Formula	Symmetry	Case	Method	Remark	Isotropic hf interaction constant a of ⁶⁹Ga [MHz]	Anisotropic part (A∥ − a$_{iso}$)/2 of the ⁶⁹Ga hyperfine interaction [MHz]
wurtzite GaN	P63mc	As on N's site next to Zn on Ga's site, charge 0, spin 1/2, about Cs symmetry, nucleus: Ga with 3 N at 1.92 to 1.94 Å and 1 As at 2.28 Å, 2.28 Å from the atom with the most spin, mean of 2 alike	HSE06 hybrid DFT	the isotropic part lacks core polarization	-41.0	4.00
monoclinic Ga$_2$O$_3$	-	Si$_{\mathrm{Ga}}$–Li$_{\mathrm{Ga}}$, charge 0, spin 1/2, on the Ga site with 4 O at a mean 1.84 Å and the Ga site with 4 O at a mean 1.84 Å, about C1 symmetry, nucleus: Ga with 4 O at 1.83 to 1.87 Å, 3.34 Å from the atom with the most spin	HSE06 hybrid DFT	the isotropic part lacks core polarization	-14.6	0.48
GaAs	-	Pd$_{\mathrm{Ga}}$, charge 0, spin 3/2, about Td symmetry, nucleus: Ga with 4 As at 2.45 Å, 6.94 Å from the atom with the most spin, mean of 12 alike	PBEsol on HSE06 geometries	the ground state is unsure; the isotropic part lacks core polarization	-2.22	-0.07
baddeleyite (ZrO$_2$)	-	Sc$_{\mathrm{Zr}}$–Ga$_{\mathrm{Zr}}$, charge -1, spin 1/2, about C1 symmetry, nucleus: Ga with 6 O at 1.92 to 2.11 Å, part of the defect, 2.11 Å from the atom with the most spin	r²SCAN on HSE06 geometries	this charge is never the stable one; the isotropic part lacks core polarization; in a test radical the isotropic part was over 25% off the all-electron value	-55.2	-1.15
InGaZnO$_{4}$	P2/m	Tc substitutional on Ga, Ga and Zn ordered in rows, charge +1, spin 3/2, about Cs symmetry, nucleus: Ga with 5 O at 1.86 to 2.21 Å, 3.41 Å from the atom with the most spin, mean of 2 alike	DD-PBE0 on HSE06 geometries	the isotropic part lacks core polarization	40.9	1.81